the gas-phase dissociative electron attachment e⁻ + TaCl5(C2H4) → TaCl4(C2H4)⁻ + Cl
functional: PBE0-D3(BJ)//ωB97X-D3(BJ)
remark: not checked against measurements
thermochemical threshold at 0 K: 0.26 eV

RhCl(NH₂) + Cl⁻ channel of DEA to gaseous RhCl₂(NH₂)
functional: ωB97M-V//ωB97X-D3(BJ)
remark: not checked against measurements; unsure, as CCSD(T) disagrees; a ground state's spin is unsure
thermochemical threshold at 0 K: -0.94 eV

gas-phase electron-impact dissociative ionization Pt(CO)₂ + e⁻ → CO⁺ + Pt(CO) + 2e⁻
functional: ωB97M-V//ωB97X-D3(BJ)
remark: not checked against measurements
thermochemical threshold at 0 K: 16.19 eV

gas-phase dissociative ionization e⁻ + Mg(NH2)(NEtMe) → Mg(NEtMe)⁺ (rearranged) + NH2 + 2 e⁻
functional: r2SCAN-D4//ωB97X-D3(BJ)
remark: not checked against measurements
thermochemical threshold at 0 K: 10.03 eV

gas-phase dissociative ionization e⁻ + InMe(NH3) → In(NH3) + CH3⁺ + 2 e⁻
functional: CCSD(T)//ωB97X-D3(BJ)
remark: not checked against measurements
thermochemical threshold at 0 K: 12.08 eV

gas-phase dissociative electron attachment e⁻ + ZnHEt → ZnH + C2H5⁻
functional: PBE0-D3(BJ)//ωB97X-D3(BJ)
remark: not checked against measurements
thermochemical threshold at 0 K: 3.10 eV

gas-phase ion-pair formation e⁻ + BF3(SMe2) → BF3⁻ + Me2S⁺ + e⁻
functional: r2SCAN-D4//ωB97X-D3(BJ)
remark: not checked against measurements
thermochemical threshold at 0 K: 9.27 eV

gas-phase dissociative electron attachment e⁻ + PH(iPr) → PH⁻ + iPr
functional: PBE0-D3(BJ)//ωB97X-D3(BJ)
remark: not checked against measurements
thermochemical threshold at 0 K: 1.64 eV

gas-phase ion-pair formation e⁻ + NHtBu → tBu⁺ + NH⁻ + e⁻, parent molecule: tert-butylaminyl radical
functional: CCSD(T)//ωB97X-D3(BJ)
remark: not checked against measurements
thermochemical threshold at 0 K: 9.79 eV

Ru(CO)₃⁺ + I + 2e⁻ channel in electron ionization of gaseous RuI(CO)₃
functional: B2GP-PLYP-D3(BJ)//ωB97X-D3(BJ)
remark: not checked against measurements
thermochemical threshold at 0 K: 10.13 eV

gas-phase dissociative electron attachment e⁻ + InMe(NiPr2) → InMe + NiPr2⁻
functional: r2SCAN-D4//ωB97X-D3(BJ)
remark: not checked against measurements
thermochemical threshold at 0 K: 0.38 eV

gas-phase electron-impact dissociative ionization e + SiOCl(OH) → SiOCl⁺ + OH + 2e
functional: CCSD(T)//ωB97X-D3(BJ)
remark: not checked against measurements
thermochemical threshold at 0 K: 14.53 eV

HSCH₂CH₂S + H⁻ channel of DEA to gaseous HSCH₂CH₂SH, parent molecule: 1,2-ethanedithiol
functional: ωB97M-V//ωB97X-D3(BJ)
remark: not checked against measurements
thermochemical threshold at 0 K: 2.92 eV

gas-phase dissociative electron attachment e⁻ + In(MeCp) → In + MeCp⁻
functional: ωB97M-V//ωB97X-D3(BJ)
remark: not checked against measurements
thermochemical threshold at 0 K: 1.44 eV

gas-phase dissociative electron attachment e⁻ + SbMe2(NHMe) → SbMe(NHMe) + CH3⁻
functional: PBE0-D3(BJ)//ωB97X-D3(BJ)
remark: not checked against measurements
thermochemical threshold at 0 K: 2.46 eV

the gas-phase ion-pair formation e⁻ + MoCpH(CO) → MoCpH⁻ + CO⁺ + e⁻
functional: r2SCAN-D4//ωB97X-D3(BJ)
remark: not checked against measurements
thermochemical threshold at 0 K: 14.91 eV

gas-phase dissociative ionization e⁻ + AlMe3(NCMe) → AlMe2(NCMe) + CH3⁺ + 2 e⁻, NCMe: acetonitrile
functional: CCSD(T)//ωB97X-D3(BJ)
remark: not checked against measurements
thermochemical threshold at 0 K: 13.05 eV

gas-phase dissociative ionization e⁻ + Se(NH2)(NEtMe) → Se(NEtMe) + NH2⁺ + 2 e⁻
functional: r2SCAN-D4//ωB97X-D3(BJ)
remark: not checked against measurements
thermochemical threshold at 0 K: 13.07 eV

the gas-phase ion-pair formation e⁻ + WCp2H2 → WCp2H⁺ + H⁻ + e⁻
functional: ωB97M-V//ωB97X-D3(BJ)
remark: not checked against measurements
thermochemical threshold at 0 K: 8.17 eV

gas-phase dissociative electron attachment e⁻ + RhCp(CO)(N2) → Rh(CO)(N2) + Cp⁻
functional: B2GP-PLYP-D3(BJ)//ωB97X-D3(BJ)
remark: not checked against measurements
thermochemical threshold at 0 K: 1.64 eV

ZrCl₂ + F⁻ channel of DEA to gaseous ZrFCl₂
functional: r2SCAN-D4//ωB97X-D3(BJ)
remark: not checked against measurements
thermochemical threshold at 0 K: 3.54 eV

gas-phase dissociative electron attachment e⁻ + Ir(Me-amd) → Ir⁻ + Me-amd, Me-amd: N,N'-dimethylacetamidinato
functional: r2SCAN-D4//ωB97X-D3(BJ)
remark: not checked against measurements
thermochemical threshold at 0 K: 1.43 eV

FeBr⁺ + O + 2e⁻ channel in electron ionization of gaseous FeOBr
functional: ωB97M-V//ωB97X-D3(BJ)
remark: not checked against measurements; unsure, as CCSD(T) disagrees
thermochemical threshold at 0 K: 12.17 eV

gas-phase dissociative ionization e⁻ + GeMe3Et → GeMe2Et + CH3⁺ + 2 e⁻
functional: B2GP-PLYP-D3(BJ)//ωB97X-D3(BJ)
remark: not checked against measurements
thermochemical threshold at 0 K: 13.17 eV